First-principles data

With r²SCAN, we obtain for AgPt4Se8 (F-43m) an E$_{f}$ of -0.39 eV/atom.
With r²SCAN+rVV10, we obtain for manganese silicon telluride (#163) a 300 K effective density of valence-band states N$_{V}$ of 2.4e+19 cm^-3, a VB1–VB2 splitting in the spin channel of the VBM of 0.00 eV and a magnitude of the VBM offset between spin channels of 0.18 eV.
Calculations on Zn$_{2}$(O$_{2}$)F$_{4}$ (#12) with r²SCAN+rVV10 yield an in-plane conduction-band effective mass of 4.2 m_e, an electron DOS effective mass of 7.1 m_e, an effective density of states in the conduction band at 300 K of 4.7e+20 cm^-3, an energy of the next same-spin conduction band above the lowest conduction band of 0.30 eV, a valence-band hole effective mass of 10 m_e and a m$_{h}$* (∥ layers) of 6.8 m_e.
With r²SCAN, we obtain for HfH2Se (R3m) a m$_{h}$* (ab plane) of 0.45 m_e and a hole effective mass along the c axis of 1.5 m_e.
With r²SCAN, we obtain for SrPdRhO$_{6}$ (#149) a VB1–VB2 splitting in the spin channel of the VBM of 0.14 eV.
Calculations on LaAcCr$_{2}$O$_{8}$ (#119) with r²SCAN+U yield an avg. Bader vol. (La) of 18.2 Å^3, an avg. Bader vol. (Cr) of 7.8 Å^3, an avg. Bader vol. (Ac) of 20.5 Å^3 and an avg. Bader vol. (O) of 16.5 Å^3.
Calculations on LaAlF$_{6}$ (#166) with r²SCAN yield a nearest-neighbour Al–F distance of 1.80 Å and a nearest-neighbour La–F distance of 2.58 Å.
Calculations on SrScAu (#129) with r²SCAN yield a Sc 3d PDOS per atom integrated over occupied states of 1.9, a scandium 3d band centre (filled states only, Fermi level at zero) of -1.65 eV, an Au 5d PDOS per atom integrated over occupied states of 9.6 and a gold 5d band centre (filled states only, Fermi level at zero) of -5.07 eV.
With r²SCAN, we obtain for Zr4GeSb (P4/mcc) a plasma energy of 3.13 eV, a root-mean-square Fermi velocity of 4.53 ×10⁵ m/s, a product of resistivity and mean free path of 25.1 ×10⁻¹⁶ Ω m², a lowest plasma frequency ω$_{p}$ of 1.73 eV, an ω$_{p}$,max of 4.83 eV and a ρλ product along the best axis of 11.7 ×10⁻¹⁶ Ω m².
Calculations on C$_{5}$H$_{4}$O$_{2}$N$_{4}$ (#2) with r²SCAN+rVV10 shifted to the HSE06 gap yield a direct optical absorption onset E$_{onset}$ at 1 μm⁻¹ of 4.23 eV, a calculated absorption onset relative to the band gap of 0.03 eV, a direct optical absorption onset E$_{onset}$ at 10 μm⁻¹ of 4.45 eV, a coefficient of direct absorption for 589 nm light of 0.00 per μm and a limiting efficiency of a 0.5-micrometre-thick solar cell based on the direct absorption spectrum of 0.0 %.
Calculations on ordered FeGa$_{0.5}$Al$_{0.5}$ (#123) with r²SCAN yield a volume per atom of 12.8 Å³ per atom.
Calculations on Cs$_{3}$Na$_{2}$LaCl$_{9}$ (#164) with r²SCAN+rVV10 yield a nearest-neighbour Na–Cl distance of 2.67 Å, a nearest-neighbour La–Cl distance of 2.75 Å and a nearest-neighbour Cs–Cl distance of 3.77 Å.
Calculations on CaYAu$_{4}$ (#38) with r²SCAN yield an unscreened Drude plasma energy of 4.50 eV, a lowest principal unscreened plasma frequency of 4.03 eV, a lowest plasmon excitation energy of 10.69 eV, a plasmonic quality factor −ε$_{1}$/ε$_{2}$ at 633 nm of 0.27, a solar absorptivity of the opaque material of 40 % and a visible light transmission (VLT) through a 10 nm film of 30 %.
With HSE, we obtain for Tl$_{5}$MnBr$_{8}$ (#5) a calculated energy gap of 1.63 eV.
With r²SCAN, we obtain for LaMgNi2 (P63/mmc) a lightness (L*) of 80, an a* value of 0.00, a CIE b* of 5 and a C*$_{ab}$ of 5.
With r²SCAN+rVV10, we obtain for C16H17NO4S2 (P-1) an electron band mass of 2.30 m_e.
With r²SCAN+rVV10, we obtain for C$_{4}$H$_{5}$ClN$_{2}$O$_{4}$ (#14) a valence-band hole effective mass at an angle of 10° to the reciprocal axis c* of 12 m_e and a b-axis hole effective mass of 21 m_e.
With r²SCAN, we obtain for LiAgNp2O2Te2 (P-4m2) an electron effective mass in the ab plane of 4.1 m_e and an effective electron mass in the c direction of 1.9 m_e.
With r²SCAN, we obtain for MgPd$_{6}$Ag$_{2}$ (#136) a plasma energy of 4.64 eV, a root-mean-square Fermi velocity of 4.27 ×10⁵ m/s, a product of resistivity and mean free path of 11.9 ×10⁻¹⁶ Ω m², a lowest plasma frequency ω$_{p}$ of 4.54 eV, an ω$_{p}$,max of 4.83 eV and a ρλ product along the best axis of 10.3 ×10⁻¹⁶ Ω m².
Calculations on NiP$_{2}$TeO$_{8}$ (#11) with r²SCAN+U yield an energy above hull (E$_{hull}$) of 48 meV per atom, a ρ of 4.30 g cm⁻³ and a spin-orbit-corrected formation energy per atom of -1.913 eV/atom.
Calculations on CaLaZnSn (F-43m) with r²SCAN yield an absorptive part of the interband relative permittivity at 3 eV of 8.9 and an absorptive part of the interband relative permittivity at 5 eV of 5.3.
With r²SCAN+rVV10, we obtain for RbKAl2Cl8 (R-3) an E$_{f}$ of -2.09 eV/atom.
Calculations on Ag$_{4}$Zn$_{2}$Al$_{3}$ (#12) with r²SCAN yield a lightness (L*) of 87, an a* value of 0.00, a CIE b* of -1 and a C*$_{ab}$ of 1.
With r²SCAN+rVV10, we obtain for Tl$_{3}$Pr$_{2}$NdTe$_{6}$ (#12) a hole effective mass m$_{h}$* normal to the (001) plane of 0.20 m_e, a b-axis hole effective mass of 0.24 m_e and an a-axis hole mass m$_{h}$,a of 0.24 m_e.